niobium tungsten sulfide (NbW2S6), two-dimensional crystal, uniaxially strained by -1.2% along a shortest lattice vector
functional: GFN1-xTB (tight binding)
near-Fermi-level density of states (DOS, window half-width ≈ 0.2 eV): 0.649 states/eV per atom
E(ε) − E(0): 1.342 meV/atom
σ_2D (uniaxial, tensile positive): -1.102 N/m

Ni4GeSi3 [R3]
functional: PBEsol
near-Fermi-level density of states (DOS, window half-width ≈ 0.2 eV): 0.368 states/eV per atom

CdAl2CGe [P3m1]
functional: PBE
near-Fermi-level density of states (DOS, window half-width ≈ 0.2 eV): 0.299 states/eV per atom

vanadium niobium sulfide (VNbS4), two-dimensional crystal, biaxial strain ε_∥ = +1%
functional: optB86b-vdW
near-Fermi-level density of states (DOS, window half-width ≈ 0.2 eV): 0.714 states/eV per atom
spin polarization near E_F: -24.37 %
highest spin magnetic moment among all atomic sites: 0.683 μ_B

AlNbCSi [R3m]
functional: vdW-DF-cx
near-Fermi-level density of states (DOS, window half-width ≈ 0.2 eV): 0.283 states/eV per atom
mean Fermi speed: 5.824 10⁵ m/s

WC-type MoN [P-6m2], +2% uniaxial strain along [1-100], other dimensions held
functional: LDA
near-Fermi-level density of states (DOS, window half-width ≈ 0.2 eV): 0.539 states/eV per atom
mean Fermi speed: 6.274 10⁵ m/s
E(ε) − E(0): 8.104 meV/atom
stress along the uniaxial loading direction (positive for tension): 12.81 GPa

Mn-Fe compound MnFe3 [P4/mmm], +2% biaxial (110) strain at constant perpendicular cell length
functional: rSCAN
near-Fermi-level density of states (DOS, window half-width ≈ 0.2 eV): 0.878 states/eV per atom
mean Fermi speed: 3.268 10⁵ m/s
spin polarization near E_F: -65.62 %
highest spin magnetic moment among all atomic sites: 3.265 μ_B

PdNiGeSi [Pmn21], +4.5% biaxial strain in the (001) plane
functional: TPSS
near-Fermi-level density of states (DOS, window half-width ≈ 0.2 eV): 0.281 states/eV per atom
E(ε) − E(0): 33.50 meV/atom
mean in-plane stress (negative in compression): 7.266 GPa